Compound; Space group; System; Theory; Remark; Result
hafnium zirconium titanium sulfide HfZrTi2S8; -; Sn at the Ti position in a sheet, 1 in 6; hybrid DFT (HSE06); -; "calculated maximum gap around the Fermi energy 1.279 eV; calculated energy separation between the highest filled and lowest empty states 1.279 eV"
FeIrPt6 intermetallic; I4/mmm, tetragonal; (100) facet, 7.7 Å film; PET-OMat-S (machine-learned potential); -; surface energy 2.11 J/m^2
zirconium nickel germanide ZrNi3Ge2; P6_3/mmc, hexagonal; (10-10) facet, 10.3 Å film; DFT (r2SCAN); -; surface energy 2.04 J/m^2
Cd3Zn3Hg6Se4Te8; C2, monoclinic; -; DFT (r2SCAN); -; E_f -0.42 eV/atom
thallium indium iodide Tl4InI5; Immm, orthorhombic; (010) facet, 6.9 Å film; r2SCAN+rVV10; -; surface energy 0.15 J/m^2
(010) Ga2NP surface; Cm, monoclinic; 3.5 Å film; hybrid DFT (HSE06); -; surface energy 0.39 J/m^2
Bi3Sc6Te2S; C2/m, monoclinic; -; DFT-LDA; doubtful: it includes the strain energy of another functional's geometry; energy of mixing ΔE_mix (reference states: Sc2BiTe and Sc2BiS, both in space group R-3m) 17.66 meV/atom
RbSb2Se4; P-1; (110) surface, 10.6 Å film; optPBE-vdW; -; ionization energy 4.74 eV
cubic perovskite EuCsF3; -; La at the Eu position, 1 in 8; DFT (PBEsol); doubtful; "near-Fermi-level density of states (DOS, window half-width ≈ 0.4 eV) 1.412 states/eV per atom; spin polarisation in the vicinity of the Fermi level 86.19 %"
copper hafnium sulfide Cu2HfS3; P2_1/m, monoclinic; (100) facet, 12.1 Å film; HSE12s+SOC; doubtful: it includes the strain energy of another functional's geometry; surface energy 0.27 J/m^2
magnesium yttrium hafnium oxide MgY2HfO6; R3, rhombohedral; Se at the O position (site 1 of 2), 1 in 24; r2SCAN+D3(BJ); -; substitution energy 5.52 eV
Hg3Cd3SeTe5; Pmm2, orthorhombic; neutral Hg vacancy (site 3 of 3), 24-atom cell, from the pure elements; vdW-DF; doubtful: it includes the strain energy of another functional's geometry; formation enthalpy 0.84 eV